Compound & Space group & Method & Result \\
\hline
VMoC & #156 & r2SCAN & elastic Debye temperature θ$_{D}$ 655.2 K \\
TiMoSi & #156 & PBEsol & (ρλ)_c 19.30 10⁻¹⁶ Ω m² \\